Simulation summary

We ran r²SCAN+DMFT at 600 K with a fixed double counting, paramagnetic on CrNb$_2$O$_3$ in P4/mmm (double counting: fixed, bands: r2scan, kelvin: 600) and found that its DMFT-calculated electronic gap of the paramagnet is 0.0 eV, its maximum single-axis long-lived local moment of the paramagnetic phase from DMFT is 1.75 μ_B and its maximum root-mean-square z component of the instantaneous local moment in DMFT is 2.31 μ_B.

When ZrTi3N4 in Pm-3m is calculated with r²SCAN+DMFT at 600 K with a fixed double counting, paramagnetic, the DMFT-calculated electronic gap of the paramagnet is 0.0 eV, the mass renormalisation factor within DMFT is 1.21, the Sommerfeld parameter γ per f.u. in dynamical mean-field theory (DMFT) is 9.6 mJ/(mol K²), the maximum root-mean-square z component of the instantaneous local moment in DMFT is 1.45 μ_B and the maximum single-axis long-lived local moment of the paramagnetic phase from DMFT is 0.10 μ_B.

When Co$_9$Ge in R32 (double counting: fixed, bands: r2scan, kelvin: 600) is calculated with r²SCAN+DMFT at 600 K with a fixed double counting, paramagnetic, the DMFT-calculated electronic gap of the paramagnet is 0.0 eV, the maximum single-axis long-lived local moment of the paramagnetic phase from DMFT is 0.72 μ_B and the maximum root-mean-square z component of the instantaneous local moment in DMFT is 1.58 μ_B.

When C$_3$Hf$_2$Nb$_2$ in C2/m is calculated with r²SCAN+DMFT at 600 K with a fixed double counting, paramagnetic, the DMFT-calculated electronic gap of the paramagnet is 0.0 eV, the mass renormalisation factor within DMFT is 1.05, the Sommerfeld parameter γ per f.u. in dynamical mean-field theory (DMFT) is 4.9 mJ/(mol K²), the maximum root-mean-square z component of the instantaneous local moment in DMFT is 1.66 μ_B and the maximum single-axis long-lived local moment of the paramagnetic phase from DMFT is 0.06 μ_B.

When Fe$_4$Ga$_8$Sc in I4/mmm (double counting: fixed, kelvin: 600) is calculated with PBEsol+DMFT at 600 K with a fixed double counting, paramagnetic, the DMFT-calculated electronic gap of the paramagnet is 0.0 eV, the mass renormalisation factor within DMFT is 2.80, the Sommerfeld parameter γ per f.u. in dynamical mean-field theory (DMFT) is 157.2 mJ/(mol K²), the long-time local moment from DMFT is 1.10 μ_B and the instantaneous local moment (DFT+DMFT) is 2 μ_B.

We ran PBEsol+DMFT at 600 K with a fixed double counting, paramagnetic on NiPt$_2$V in I4/mmm (double counting: fixed, kelvin: 600) and found that its DMFT-calculated electronic gap of the paramagnet is 0.0 eV, its mass renormalisation factor within DMFT is 1.40, its Sommerfeld parameter γ per f.u. in dynamical mean-field theory (DMFT) is 9.3 mJ/(mol K²), its maximum single-axis long-lived local moment of the paramagnetic phase from DMFT is 0.40 μ_B and its maximum root-mean-square z component of the instantaneous local moment in DMFT is 1.90 μ_B.

We ran r²SCAN+DMFT at 600 K with a fixed double counting, paramagnetic on Li2Ti3Bi2Te2 in P-3m1 (double counting: fixed, bands: r2scan, kelvin: 600) and found that its DMFT-calculated electronic gap of the paramagnet is 0.0 eV, its maximum single-axis long-lived local moment of the paramagnetic phase from DMFT is 1.16 μ_B and its maximum root-mean-square z component of the instantaneous local moment in DMFT is 1.84 μ_B.

We ran r²SCAN+DMFT at 600 K with a fixed double counting, paramagnetic on Hf5Co8Rh2In5 in I4/m (double counting: fixed, bands: r2scan, kelvin: 600) and found that its DMFT-calculated electronic gap of the paramagnet is 0.0 eV, its maximum single-axis long-lived local moment of the paramagnetic phase from DMFT is 0.49 μ_B and its maximum root-mean-square z component of the instantaneous local moment in DMFT is 1.44 μ_B.

When Pd$_6$TlV in Fm$\bar{3}$m (double counting: fixed, bands: r2scan, kelvin: 600) is calculated with r²SCAN+DMFT at 600 K with a fixed double counting, paramagnetic, the DMFT-calculated electronic gap of the paramagnet is 0.0 eV, the maximum single-axis long-lived local moment of the paramagnetic phase from DMFT is 2.13 μ_B and the maximum root-mean-square z component of the instantaneous local moment in DMFT is 2.59 μ_B.

When Co2PdPtGe2 in Amm2 (double counting: fixed, bands: r2scan, kelvin: 600) is calculated with r²SCAN+DMFT at 600 K with a fixed double counting, paramagnetic, the DMFT-calculated electronic gap of the paramagnet is 0.0 eV, the maximum single-axis long-lived local moment of the paramagnetic phase from DMFT is 0.55 μ_B and the maximum root-mean-square z component of the instantaneous local moment in DMFT is 1.46 μ_B.

We ran PBEsol+DMFT at 600 K with a fixed double counting, paramagnetic on Mn$_3$Nb$_2$Si in P6$_3$/mmc (double counting: fixed, bands: pbesol, kelvin: 600) and found that its DMFT-calculated electronic gap of the paramagnet is 0.0 eV, its mass renormalisation factor within DMFT is 2.35, its Sommerfeld parameter γ per f.u. in dynamical mean-field theory (DMFT) is 69.9 mJ/(mol K²), its maximum single-axis long-lived local moment of the paramagnetic phase from DMFT is 1.16 μ_B and its maximum root-mean-square z component of the instantaneous local moment in DMFT is 2.29 μ_B.

When Ta4Nb2C5 in C2/m is calculated with r²SCAN+DMFT at 600 K with a fixed double counting, paramagnetic, the DMFT-calculated electronic gap of the paramagnet is 0.0 eV, the mass renormalisation factor within DMFT is 1.03, the maximum root-mean-square z component of the instantaneous local moment in DMFT is 1.65 μ_B and the maximum single-axis long-lived local moment of the paramagnetic phase from DMFT is 0.05 μ_B.